Simulation summary

La4PdO7 (C2/m); r2SCAN (remark: doubtful); effective mass of electrons 0.48 m₀